Eu₂Ni₃Si₅ in No. 72 by DFT-PBE => magnetic moment per atom 0.00 μB per atom